DFT results

WC run on tetragonal Cs2KZrOBr5 (I4mm) finished: calculated band gap = 2.74 eV
SevenNet-0 (machine-learned potential) run on orthorhombic RhPdAg4 (Pmmm) finished: average volume per atom = 16.9 A^3/atom
r2SCAN+rVV10 run on rhombohedral Ta2Ti3Mn (R-3m) finished: formation energy per atom = -0.01 eV atom⁻¹
SevenNet-l3i5 (machine-learned potential) run on SrFe2O6 (P-31m) (remark: not the ground state) finished: bulk modulus K = 82 GPa
PET-OMat-S (machine-learned potential) run on monoclinic PtAuBi3 (P21/m) finished: lowest Γ-point phonon frequency excluding acoustic modes (imaginary reported as negative) = 26.42 cm⁻¹
PBEsol run on elemental silicon-III, at 8 GPa finished: lowest Γ-point phonon frequency excluding acoustic modes (imaginary reported as negative) = 118.3 cm⁻¹
r²SCAN run on tetragonal Ga5AsSb4 (I-4m2) finished: formation energy per atom = -0.25 eV atom⁻¹
r²SCAN run on orthorhombic Rb2CuAuO4 (Amm2) finished: formation energy per atom = -1.00 eV atom⁻¹
PET-OMat-S (machine-learned potential) run on monoclinic RbCsAg3AuP2 (Cm) finished: average volume per atom = 33.9 A^3/atom
PBEsol run on rhombohedral LaNiZnGa (R3m) finished: elastic stiffness coefficient c13 = 60.44 GPa, elastic stiffness coefficient c33 = 94.79 GPa, elastic stiffness coefficient c44 = 23.33 GPa, polarization-averaged intraband plasma energy = 4.051 eV, intraband plasma frequency ωp (E ∥ ab) = 4.439 eV, ħω_p,c = 3.134 eV
optB88-vdW run on cubic Cu7Ge (Fm-3m), shear strain of +0.75% between the [110] and [001] directions finished: D(E) averaged from about 0.2 eV below to about 0.2 eV above EF = 0.266 states/eV per atom, strain energy = 0.154 meV per atom, shear stress = 0.536 GPa
HSEsol+SOC run on monoclinic AuInSe4 (C2/m) finished: calculated band gap = 0.00 eV
PBEsol run on rhombohedral PbSn (R-3m) (remark: without LO-TO splitting) finished: highest optical phonon frequency at Γ = 161 cm⁻¹
r²SCAN run on cubic MgRuCoSi (F-43m) finished: crystal density = 7.204 g cm⁻³, ⟨dNN⟩ = 2.515 Å, unit-cell parameter a = 5.807 Å, mean distance between the cobalt site and the 8 closest atoms = 2.515 Å
PET-OMAD-S (machine-learned potential) run on InAl3SbAs3 (P3m1) finished: lowest Γ-point phonon frequency excluding acoustic modes (imaginary reported as negative) = 41.49 cm⁻¹
PBEsol run on tetragonal NaAg4Cl5 (I4/mmm), +1.5% [001] uniaxial strain finished: strain energy = 0.627 meV per atom, σ (uniaxial, tension positive) = 0.642 GPa
PBEsol run on monoclinic Hg3STeSe (P21) finished: calculated band gap = 0.00 eV
r²SCAN run on tetragonal Ga2AlAs3 (I-4m2) finished: average volume per atom = 22.8 A^3/atom
HSE06+BSE run on ZnHfO3 (R3c), +1.5% uniaxial strain along [1-100] finished: BSE refractive index at 589 nm = 2.176
r²SCAN run on MgScAg2 (Fm-3m), on the lattice of MgScCu2 finished: ⟨dNN⟩ = 2.748 Å, mean distance between the silver site and the 8 closest atoms = 2.748 Å
r²SCAN run on tetragonal BeCN2 (I-42d), at 3 GPa (remark: without LO-TO splitting) finished: highest optical phonon frequency at Γ = 2215 cm⁻¹
r2SCAN+rVV10 run on orthorhombic Y2Co2In (Immm), at the lattice parameters of Y2Ir2In finished: magnetic moment = 0.43 μB per atom
PBEsol run on orthorhombic YHfNO2 (I212121) (remark: without LO-TO splitting) finished: highest optical phonon frequency at Γ = 851 cm⁻¹
r²SCAN run on Ir3Pd3Ge2Si (Amm2) finished: crystal density = 13.41 g cm⁻³, ⟨dNN⟩ = 2.421 Å, unit-cell parameter a = 3.698 Å, lattice constant b = 11.37 Å, unit-cell edge length c = 6.295 Å, average first-shell bond length around the Ir site = 2.735 Å